Calculated properties

1. TaNi9Ga2 [P4/mmm]: DFT-r2SCAN unsigned quadrupole coupling constant (QCC) of Ga 1.36 MHz, highest nuclear quadrupole resonance frequency of gallium 0.682 MHz
2. ordered Ba₂.₅Sr₀.₅Ag [#71]: DFT-r2SCAN net magnetic moment μ 0.00 μ_B/atom